Simulation summary

rhombohedral Mg$_2$P$_2$Se$_6$ (R$\bar{3}$), small hole polaron by r2SCAN+rVV10 (remark: no self-trapped carrier was found) -> polaron self-trapping energy 0.00 eV